First-principles data

When cubic Ba$_2$PaVO$_6$ (space group #225) is calculated with HSE06, the magnetic moment per atom is 0.00 μB per atom. We ran r2SCAN on monoclinic BaInNb$_2$N$_5$ (space group #4) and found that its magnetic moment per atom is 0.00 μB per atom. We ran HSE06 on tetragonal La$_2$AgO$_4$ (space group #139) and found that its magnetic moment per atom is 0.02 μB per atom. We ran r2SCAN on monoclinic SrTiC (space group #12) (remark: the magnetic order is undecided) and found that its magnetic moment per atom is 0.10 μB per atom. We ran r2SCAN+rVV10 on SnSe7 (space group C2) and found that its magnetic moment per atom is 0.00 μB per atom. We ran r2SCAN on hexagonal ScMoBe$_4$ (space group #194) and found that its magnetic moment per atom is 0.00 μB per atom. We ran r2SCAN+U on orthorhombic CoSc$_2$ZrO$_6$ (space group #33) and found that its magnetic moment per atom is 0.00 μB per atom. When monoclinic PdGaF$_7$ (space group #14) is calculated with r2SCAN+rVV10, the magnetic moment per atom is 0.00 μB per atom. We ran r2SCAN on hexagonal BiNbO$_4$ (space group #173) and found that its magnetic moment per atom is 0.00 μB per atom. When monoclinic Ti$_2$RuO$_7$ (space group #14) is calculated with r2SCAN+rVV10, the magnetic moment per atom is 0.00 μB per atom. We ran r2SCAN on tetragonal MnRhO$_4$ (space group #109) and found that its magnetic moment per atom is 0.00 μB per atom. We ran r2SCAN on rhombohedral LiMnP (space group #166) and found that its magnetic moment per atom is 0.00 μB per atom. When orthorhombic Ni$_3$AgAs$_3$ (space group #59) is calculated with r2SCAN+rVV10, the magnetic moment per atom is 0.00 μB per atom. We ran r2SCAN on tetragonal Rb$_2$K$_4$CdP$_2$Te (space group #123) and found that its magnetic moment per atom is 0.00 μB per atom. We ran r2SCAN+rVV10 on tetragonal Cu$_2$Se (space group #90) and found that its magnetic moment per atom is 0.00 μB per atom. We ran r2SCAN on trigonal Sc$_2$WN$_4$ (space group #164) and found that its magnetic moment per atom is 0.00 μB per atom. When perovskite YGaO$_3$ is calculated with r2SCAN, the magnetic moment per atom is 0.00 μB per atom. We ran r2SCAN on BaAg3P (space group Cmcm) and found that its magnetic moment per atom is 0.00 μB per atom. When TaRh3Ge3 (space group Pm) is calculated with r2SCAN, the magnetic moment per atom is 0.00 μB per atom. When orthorhombic La$_4$NiSb$_5$ (space group #63) is calculated with r2SCAN+rVV10, the magnetic moment per atom is 0.00 μB per atom. We ran r2SCAN on tetragonal Ni$_3$Pd$_4$Ag (space group #123) (remark: the magnetic order is undecided) and found that its magnetic moment per atom is 0.48 μB per atom. When CuZn2O3 (space group P63/mmc) is calculated with r2SCAN (remark: the magnetic order is undecided), the magnetic moment per atom is 0.17 μB per atom. We ran r2SCAN on tetragonal YAgOTe (space group #129) and found that its magnetic moment per atom is 0.00 μB per atom. We ran r2SCAN+rVV10 on trigonal Pr$_2$Cd$_3$Sb$_4$ (space group #164) (remark: 4f moments left out) and found that its magnetic moment per atom is 0.00 μB per atom. When tetragonal V$_{12}$Fe$_5$B$_2$ (space group #127) is calculated with r2SCAN (remark: the magnetic order is undecided), the magnetic moment per atom is 0.30 μB per atom. We ran r2SCAN on PdAgGa2 (space group P4/mmm) and found that its magnetic moment per atom is 0.00 μB per atom. When tetragonal MnCoSn$_4$ (space group #124) is calculated with r2SCAN, the magnetic moment per atom is 0.00 μB per atom. We ran r2SCAN on triclinic Zn$_3$InSi (space group #2) and found that its magnetic moment per atom is 0.00 μB per atom. We ran r2SCAN on triclinic Mg$_3$MoN$_4$ (space group #1) and found that its magnetic moment per atom is 0.00 μB per atom. When chalcopyrite MgSiAs$_2$ is calculated with HSE06, the magnetic moment per atom is 0.00 μB per atom. We ran r2SCAN on orthorhombic NiCuSi$_2$ (space group #59) and found that its magnetic moment per atom is 0.00 μB per atom. When monoclinic MnAuNbS$_4$ (space group #8) is calculated with r2SCAN+rVV10, the magnetic moment per atom is 0.00 μB per atom.